formula	symmetry	case	theory	theoretical band gap [eV]
PdGeSe$_4$	P2/m	biaxial ε$_∥$ = +3%, (100) plane	rev-vdW-DF2	0.00